AuAl2 (space group Fm-3m, no. 225), S trapped at a vacancy of Au, S coordinated by 8 Al by r²SCAN (remark: not checked against measurements; the lowest interstitial has a host atom off its site, which may take a high barrier to reach; in the undisturbed crystal it would dissolve less, bind to vacancies more strongly and perhaps move faster) -> binding energy of interstitial S to the vacancy (positive if they attract, without zero-point energy) 3.40 eV, binding energy of interstitial S to the vacancy (positive if they attract, with zero-point energy) 3.42 eV
TiC (space group Fm-3m, no. 225), S trapped at a vacancy of C, S coordinated by 6 Ti by RPBE on rescaled r²SCAN geometries (remark: not checked against measurements; the lowest interstitial has a host atom off its site, which may take a high barrier to reach; in the undisturbed crystal it would dissolve less, bind to vacancies much more strongly and perhaps move faster) -> binding energy of interstitial S to the vacancy (positive if they attract, without zero-point energy) 3.56 eV, binding energy of interstitial S to the vacancy (positive if they attract, with zero-point energy from r2SCAN) 3.56 eV